First-principles data

Al3Zn2Mg2 (space group C2/m, no. 12) was studied in r2SCAN, where its reflectance (450 nm) equals 82 %, its reflectance (550 nm) equals 81 %, its reflectance (633 nm) equals 77 % and its reflectance (650 nm) equals 76 %. Pd3IrY2Ge4 (space group P4mm, no. 99) was studied in r2SCAN, where its reflectance (450 nm) equals 37 %, its reflectance (550 nm) equals 45 %, its reflectance (633 nm) equals 59 % and its reflectance (650 nm) equals 60 %. InPt2MgSr (space group I-4m2, no. 119) was studied in r2SCAN, where its reflectance (450 nm) equals 47 %, its reflectance (550 nm) equals 48 %, its reflectance (633 nm) equals 54 % and its reflectance (650 nm) equals 54 %. Within r²SCAN+rVV10, arsenic monoselenide (space group Pmma, no. 51) is found to have a reflectance (450 nm) of 34 %, a reflectance (550 nm) of 36 %, a reflectance (633 nm) of 40 % and a reflectance (650 nm) of 40 %. Au2V5Ti (space group P-4m2, no. 115) was studied in r2SCAN, where its reflectance (450 nm) equals 57 %, its reflectance (550 nm) equals 61 %, its reflectance (633 nm) equals 62 % and its reflectance (650 nm) equals 62 %. Within r2SCAN, SnPd6Ba2P (space group R-3m, no. 166) is found to have a reflectance (450 nm) of 47 %, a reflectance (550 nm) of 48 %, a reflectance (633 nm) of 50 % and a reflectance (650 nm) of 50 %. Within r2SCAN, TiZrHf2N (space group P4/mmm, no. 123) is found to have a reflectance (450 nm) of 52 %, a reflectance (550 nm) of 52 %, a reflectance (633 nm) of 53 % and a reflectance (650 nm) of 53 %. RhNi2Mg6 (space group Immm, no. 71) was studied in r2SCAN, where its reflectance (450 nm) equals 51 %, its reflectance (550 nm) equals 60 %, its reflectance (633 nm) equals 64 % and its reflectance (650 nm) equals 65 %. Within r2SCAN, AlZr2N (space group P63/mmc, no. 194) is found to have a reflectance (450 nm) of 55 %, a reflectance (550 nm) of 52 %, a reflectance (633 nm) of 47 % and a reflectance (650 nm) of 47 %. NbZrCa2N4 (space group P2/m, no. 10) was studied in r2SCAN, where its reflectance (450 nm) equals 32 %, its reflectance (550 nm) equals 23 %, its reflectance (633 nm) equals 15 % and its reflectance (650 nm) equals 14 %. Within r2SCAN, Sn7NiLa3 (space group Amm2, no. 38) is found to have a reflectance (450 nm) of 57 %, a reflectance (550 nm) of 56 %, a reflectance (633 nm) of 56 % and a reflectance (650 nm) of 57 %. TaV5C3 (space group C2/m) was studied in r2SCAN, where its reflectance (450 nm) equals 51 %, its reflectance (550 nm) equals 53 %, its reflectance (633 nm) equals 52 % and its reflectance (650 nm) equals 52 %. Within r2SCAN, Zr12HfMg3 (space group P4/mmm, no. 123) is found to have a reflectance (450 nm) of 54 %, a reflectance (550 nm) of 56 %, a reflectance (633 nm) of 61 % and a reflectance (650 nm) of 61 %. Within r2SCAN, SnMgLa (space group P4/nmm, no. 129) is found to have a reflectance (450 nm) of 54 %, a reflectance (550 nm) of 49 %, a reflectance (633 nm) of 52 % and a reflectance (650 nm) of 52 %. HfNbMoAl (space group F-43m) was studied in r2SCAN, where its reflectance (450 nm) equals 54 %, its reflectance (550 nm) equals 47 %, its reflectance (633 nm) equals 50 % and its reflectance (650 nm) equals 51 %. Ca2RhPdN (space group P4/mmm) was studied in r2SCAN, where its reflectance (450 nm) equals 51 %, its reflectance (550 nm) equals 61 %, its reflectance (633 nm) equals 64 % and its reflectance (650 nm) equals 64 %.